Formula, Space group, Case, Method, Remark, Substitution energy [eV]
cubic BaZrO3, Pm-3m, "Ce substituting for Zr, 1 in 7", revTPSS, doubtful: it includes the strain energy of another functional's geometry, 1.3
At2 Hg1, "P4_2/nmc, no. 137", "indium at the mercury position (In_Hg), 1 in 8", r2SCAN+D3(BJ), -, -0.1
A15 Nb3Pt, Pm-3n, "Ge substituting for Nb, 1 in 24", PET-MAD-S 1.6 (machine-learned potential), -, 0.0
Au1 Cu4 Sn1, "F-43m, no. 216", "gallium at the tin position (Ga_Sn), 1 in 4", PBEsol, doubtful, 0.1
Si1 Zn1 Zr2, "C2, no. 5", "niobium at the zirconium position (Nb_Zr) (next to 3 Si and 4 Zn), 1 in 14", PBEsol, -, 0.7
Al2 Ga1 P2 Sb1, "I-4m2, no. 119", "mercury at the gallium position (Hg_Ga), 1 in 5", SevenNet-l3i5 (machine-learned potential), -, 1.1
Ge6C, C2/m, "As substituting for Ge (site 5 of 6), 1 in 24", PBEsol, -, 0.2
Cr1 N2 W1, "Cm, no. 8", "niobium at the tungsten position (Nb_W), 1 in 8", r2SCAN, doubtful: it includes the strain energy of another functional's geometry, -2.4
CuBC4N4, P-43m, "Ru substituting for Cu, 1 in 4", MACE-MPA-0 (machine-learned potential), -, 2.8
Cd1 Te2 Zn1, "P-4m2, no. 115", "mercury at the zinc position (Hg_Zn), 1 in 8", SG4, -, 0.5
double perovskite Ba2InTaO6, -, "scandium at the barium position (Sc_Ba), 1 in 8", HSE06, doubtful, 2.3
montebrasite (LiHAlPO5), -, "lead at the aluminum position (Pb_Al) (site 1 of 2), 1 in 4", r2SCAN+rVV10, -, 8.0
tetradymite-type Bi2Te2Se, "R-3m, no. 166", "arsenic at the bismuth position (As_Bi), 1 in 14", LDA, doubtful: it includes the strain energy of another functional's geometry, 0.7
B1 S3 Tl3, "P2_1/m, no. 11", "bromine at the sulfur position (Br_S) (site 2 of 2), 1 in 12", vdW-DF-cx, doubtful: it includes the strain energy of another functional's geometry, 0.5
Al3 As6 B2 In1, "P1, no. 1", "germanium at the boron position (Ge_B) (site 1 of 2), 1 in 4", HSE06, doubtful: it includes the strain energy of another functional's geometry, -1.0
Cu1 Sb1 Te1, "Pnma, no. 62", "zinc at the copper position (Zn_Cu), 1 in 8", PBEsol, doubtful: it includes the strain energy of another functional's geometry, -0.1
Br5 Cs1 Rb4, "Immm, no. 71", "strontium at the rubidium position (Sr_Rb) (site 2 of 2), 1 in 12", LDA, -, 0.8
Al2 Mo1 Ru3, "P4/mmm, no. 123", "germanium at the aluminum position (Ge_Al), 1 in 8", OFR2, doubtful: it includes the strain energy of another functional's geometry, 0.8
NiS2, -, "Ir substituting for Ni in a sheet, 1 in 8", HSE06, doubtful: it includes the strain energy of another functional's geometry, 1.8
Mn5Si3-type Y5Si3, -, "strontium at the yttrium position (Sr_Y) (15-fold site), 1 in 20", PBEsol, -, 1.1
K1 O8 P2 Sb1, "R-3, no. 148", "arsenic at the oxygen position (As_O) (4-fold site), 1 in 32", MACE-MPA-0 (machine-learned potential), -, 4.8
In1 Mg1 Rh1 Zr1, "F-43m, no. 216", "tantalum at the zirconium position (Ta_Zr), 1 in 16", PET-MAD-S 1.6 (machine-learned potential), -, 1.4
Ga2 La1 Sc1, "P4/mmm, no. 123", "hafnium at the lanthanum position (Hf_La), 1 in 8", SevenNet-0 (machine-learned potential), doubtful: it relaxed to a cell whose proportions differ from the given one's by over 8%, 0.7
S5 Se5 Ta2 W3, "Cm, no. 8", "phosphorus at the selenium position (P_Se) (site 1 of 5), 1 in 15", TM, doubtful: it includes the strain energy of another functional's geometry, 1.3